Computed values

formula, symmetry, case, theory, calculated band gap [eV]
B2 IrAl, Pm-3m, "+3% uniaxial strain along [110], other dimensions held", HSE, 0.00